Task: estimate the MS-PBEl result for orthorhombic TiTaRe2 in Pmmm.
Answer: formation energy -0.27 eV per atom

Task: estimate the r2SCAN result for Ta3NbHf2C6 in P3m1.
Answer: density of states within about 0.4 eV of the Fermi level 0.280 states/eV per atom

Q: What does rev-vdW-DF2 give for rhombohedral Ba2BiSbO6 in R-3 (remark: doubtful: it includes the strain energy of another functional's geometry)?
A: The energy of mixing from BaBiO3 and BaSbO3 in the R-3 structure is -121.9 meV/atom.

Q: What does r2SCAN give for WPtCu in P-6m2?
A: The density of states within about 0.2 eV of the Fermi level is 0.372 states/eV per atom, the mean Fermi velocity is 5.975 10⁵ m/s, the Drude plasma energy (mean over directions) is 5.530 eV, the Drude plasma energy (in the basal plane) is 4.241 eV, the Drude plasma energy (along c) is 7.468 eV and the resistivity times mean free path, ρλ (mean over directions) is 11.31 10⁻¹⁶ Ω m².